When one impact of a neutral 50 eV Ar atom on low-cristobalite SiO$_{2}$(101) functionalized with 2.4 Me3SiO and 2.4 OH per square nanometre (incident along the normal, on a line that passes 1.79 Å from H 0.4 Å above the top and 1.19 Å from H 0.1 Å below the top, slab at 0 K, depths below the host's highest atom, negative above it) is calculated with r2SCAN molecular dynamics (remark: one trajectory, not a mean), the gain in potential energy (at 0.8 fs) is -0.02 eV, the gain in potential energy (at 5 fs) is 0.08 eV, the gain in potential energy (at 9.2 fs) is 0.60 eV, the gain in potential energy (at 13.4 fs) is 2.05 eV, the gain in potential energy (at 17.7 fs) is 3.49 eV and the gain in potential energy (at 22 fs) is 3.47 eV.

We ran r2SCAN molecular dynamics on the recoil ejection of HfF from the surface of initially clean amorphous HfO$_{2}$ in which O is replaced by 2 F, 0.8 per square nanometre (outward normal recoil on the HfF moiety as a whole, bridging ligands shared with neighbours included, surface coordination 5 Hf-O/1 F-Hf, Hf 1.08 Å down from the highest atom, 1.19 nm² surface cell, 0 K) (remark: not checked against measurements; a learned potential made the glass) and found that its outward kinetic energy left to the HfFO2 once it has escaped (estimated after a recoil of 20.49 eV) is 0.68 eV, its outward kinetic energy left to the HfFO2 once it has escaped (estimated after a recoil of 20.7 eV) is 0.84 eV and its outward kinetic energy left to the HfFO2 once it has escaped (estimated after a recoil of 29.22 eV) is 10.38 eV.